Experiment gives unstrained Si3N4 (amorphous) a band gap of 5.0 eV (approximate value). Calculations on willemite-II silicon nitride (+2.4% biaxial strain in the (111) plane) with revPBE yield a theoretical bandgap energy of 3.73 eV. With DFT-PBE, we obtain for Hf2MoTi2N5 in Imm2 a density of 9.657 g/cm³, an average nearest-neighbour interatomic distance of 2.172 Å, an a-axis lattice constant of 3.092 Å, a lattice parameter b of 4.425 Å, a length of lattice vector c of 15.55 Å and an average Mo-site bond length (6 nearest neighbors) of 2.213 Å. Calculations on NiAg2Al5 in Pmm2 (+2.4% biaxial strain in the (001) plane) with DFT-PBE yield a density of states within about 0.2 eV of the Fermi energy of 0.317 states/eV per atom. With DFT-PBEsol, we obtain for Cd3Zn3STe5 in Cm (-0.5% biaxial strain in the (001) plane) a theoretical minimum vertical band gap of 0.591 eV. Calculations on AlIn2GaAs4 in P-42m (+1.6% uniaxial strain along [001], other dimensions held) with HSE06@PBE yield a theoretical minimum vertical band gap of 0.835 eV. Calculations on La2ScAlO6 in R-3 (-0.8% biaxial strain in the (0001) plane) with DFT-PBEsol yield a softest optical mode frequency at q = 0 (negative if unstable) of -46.91 cm⁻¹, an average electronic part of the relative permittivity of 4.986, an isotropically averaged refractive index n(λ → ∞) of 2.233 and an optical anisotropy Δn (ne − no) of -0.064. With PET-OMAD-S (machine-learned potential), we obtain for InGaAl2P4 in R3m (-1% biaxial strain in the (0001) plane) an average volume per atom of 21.2 Å³/atom. Calculations on Pt2NBr in P-4m2 with DFT-PBEsol yield a softest optical mode frequency at q = 0 (negative if unstable) of 92.50 cm⁻¹. With GW (G₀W₀@PBEsol), we obtain for Sr2F3Cl in R3m a theoretical bandgap energy of 8.99 eV. With DFT-PBEsol, we obtain for YCu2InO4 in C2/m an average volume per atom of 14.4 Å³/atom. Calculations on TaSiC2 in Pm with DFT (LDA) yield a shortest Si–X distance (X in the first shell) of 1.849 Å and a d_max from Si to its first coordination shell of 1.970 Å. Calculations on CuNiSeTe in R3m (at 4 GPa) with DFT-PBE yield a density of states within about 0.2 eV of the Fermi energy of 0.589 states/eV per atom and a Fermi-surface average of vF of 5.642 10⁵ m/s. With DFT-PBEsol, we obtain for Cd3PBi in Cmme (remark: doubtful) a density of states within about 0.2 eV of the Fermi energy of 0.337 states/eV per atom. With DFT-PBE, we obtain for a free-standing 2D crystal of NbWTe4 a softest optical mode frequency at q = 0 (negative if unstable) of 66.42 cm⁻¹. Calculations on Mn3IrAl3Sn in P-6m2 (-2.4% biaxial strain in the (0001) plane, other dimensions held) with DFT-PBE yield an average nearest-neighbour interatomic distance of 2.601 Å, a shortest Ir–X distance (X in the first shell) of 2.628 Å and a d_max from Ir to its first coordination shell of 2.738 Å. Calculations on trigonal selenium in P3221 with PBEsol+D3(BJ) yield a softest optical mode frequency at q = 0 (negative if unstable) of 127.2 cm⁻¹.